{"compound": "Ba2Bi2O2Se3", "space_group": "C2/m", "system": "at 600 K", "method": "r2SCAN+rVV10", "median free path (heat carriers) [nm]": 5.9, "median speed (heat carriers) [km/s]": 1.6, "median lifetime (heat carriers) [ps]": 3.8}